First-principles data

MACE-MPA-0 (machine-learned potential) gives YZrP2 (P4/mmm) a formation energy of -1.46 eV per atom.

DFT (r2SCAN) gives FrYSe2 (R-3m) (remark: without LO-TO splitting) a highest zone-center phonon frequency of 202 cm⁻¹.

DFT-LDA predicts that SrMgAsI (R-3m) has a calculated smallest direct gap of 2.035 eV.

GW (G₀W₀@HSE06) predicts that KIrS2 (R3m) (-1.5% uniaxial strain along [0001]) has a calculated smallest direct gap of 2.619 eV.

DFT (PBEsol) gives Sc2TeS (P63/mmc) (-2.4% biaxial strain in the (0001) plane) a resistivity from phonons at 300 K (in the basal plane) of 17.46 μΩ cm, a resistivity from phonons at 300 K (along c) of 28.90 μΩ cm, an electron-phonon coupling constant λ of 0.109 and an electrons' mean free path at 300 K of 20.38 nm.

r2SCAN+SOC gives C49 TiSi2 (Cmcm) a density of states within about 0.2 eV of the Fermi level of 0.245 states/eV per atom.

PBEsol+SOC gives Ac2SeSBr2 (P-4m2) (+1.5% biaxial strain in the (001) plane) a volume of 32.5 Å³ per atom.

DFT-LDA predicts that GaAl3Sb2As2 (Pmm2) has a hole mass (harmonic mean over directions) of 0.160 m_e and an energy of mixing from GaAl3As4 and GaAl3Sb4 in the Pmm2 structure of 33.34 meV/atom.

DFT (r2SCAN) predicts that Cu3NbS2Te2 (Cmm2) (on the lattice of Cu3VS2Te2) has a mean distance to the nearest neighbour of 2.379 Å and a mean distance from the Nb site to its 2 nearest neighbours of 2.312 Å.

PBEsol+SOC gives MgFeNi2C (P4/mmm) (-1% uniaxial strain along [100]) a density of states within about 0.2 eV of the Fermi level of 0.487 states/eV per atom, a largest spin moment on one atom of 0.377 μB and a largest orbital moment on one atom, in size of 0.035 μB.

PET-OMat-S (machine-learned potential) gives MnCo2Ga3 (P4/mmm) (-3.6% biaxial strain in the (110) plane, other dimensions held) an energy relative to the unstrained cell of 36.33 meV/atom and a mean in-plane stress, positive in tension of -14.22 GPa.

DFT (PBEsol) gives Hf2PtAu (Cmmm) (remark: doubtful: it relaxed to a cell whose proportions differ from the given one's by over 8%) a transverse speed of sound in a polycrystal of 1.220 km/s and an elastic Debye temperature of 156.4 K.